DFT results

Calculations on the band of the Hf-O stretch of OH bonded to Hf and Zr (mixed with the skeletal bend at Zr bonded to three Cl and two O; one mode per cell) at the reacting site after the step Hf-O-H* + ZrCl4 → Hf-O-ZrCl3* + HCl (earlier: HfCl4 binds at O-H and loses Cl as HCl, then H2O replaces the grafted group's Cl with OH, releasing HCl (three times)) on α-cristobalite SiO2(101) slab bearing 4.9 single silanols (≡Si-OH) per square nanometer of surface (1.6 nm² cell) with rev-vdW-DF2 (remark: such values missed their lab check in r2SCAN+rVV10; the product may have lower forms) yield a harmonic wavenumber of 522 cm-1.
Calculations on the band of the O-H stretch of OH bonded to Ga (one mode per cell) at the reacting site before the step O-H* + O-SiMe2(NMe2)* → (O)2SiMe2* + HNMe2 (earlier: SiMe2(NMe2)2 binds at O-H and loses NMe2 as HNMe2) on amorphous InGaZnO4 surface with 6.9 OH groups per nm² (1.2 nm² cell) with rev-vdW-DF2 (remark: such values missed their lab check in r2SCAN+rVV10; one small patch, and a learned potential made the glass) yield a harmonic wavenumber of 3650 cm-1.
Calculations on the band of the symmetric N-H stretch of weakly hydrogen-bonded NH2 bonded to Hf and Si (one mode per cell) at the reacting site before the step N-Hf(NH2)(NMe2)2* + NH3 → N-Hf(NH2)2(NMe2)* + HNMe2 (earlier: Hf(NMe2)4 binds at N-H and loses NMe2 as HNMe2, then NH3 replaces the grafted group's NMe2 with NH2, releasing HNMe2) on β-Si3N4(0001) with surface densities of 6.0 nm⁻² for NH2 and 6.0 nm⁻² for NH (1.5 nm² cell) with rev-vdW-DF2 (remark: such values missed their lab check in r2SCAN+rVV10) yield a harmonic wavenumber of 3348 cm-1.
With r2SCAN+rVV10, we obtain for the band of the C-C stretch of CH bonded to two C (mixed with the bend of CH bonded to two C; the 2nd highest in wavenumber of 3 such; one mode per cell) at the reacting site after the step Si-H* + CoCp2 → Si-C5H5* + CoH(C5H5) on H–Si(100)(2×1) with one Si–H bond per dimer atom (1.2 nm² cell) (remark: the product may have lower forms) a harmonic wavenumber of 1474 cm-1 and a harmonic wavenumber with D in place of H of 1433 cm-1.